With ωB97M(2) with measured sublimation enthalpies, we obtain for the reaction Mo(PhMe)2(g) + 3 NH3(g) → Mo(s) + 11/2 C2H4(g) + 3 HCN(g) (remark: the same calculation in ωB97M-V missed its lab check) a reaction enthalpy at 298 K of 6.56 eV. With ωB97M(2) with measured sublimation enthalpies, we obtain for the reaction RuCp2(g) + CH3CH2OH(g) → Ru(s) + 2 CpH(g) + CH3CHO(g) (remark: the same calculation in ωB97M-V missed its lab check) a reaction enthalpy at 298 K of 1.61 eV. With CCSD(T) with measured sublimation enthalpies, we obtain for the reaction Rh(C2H4)2Cp(g) + 5/4 (CH3)3CNH2(g) → Rh(s) + 51/8 C2H4(g) + 5/4 HCN(g) a reaction enthalpy at 298 K of 4.43 eV.